Simulation summary

Task: estimate the PBEsol result for a SnCu2Te3(100) slab (Imm2) (4.3 Å film) (remark: doubtful: this method may have relaxed the cell to another structure than the given one).
Answer: calculated bandgap energy 0.00 eV

Q: What does TPSS give for NiMg2S2O2 (Cmmm) (remark: doubtful: it includes the strain energy of another functional's geometry)?
A: The formation energy per atom is -1.28 eV per atom.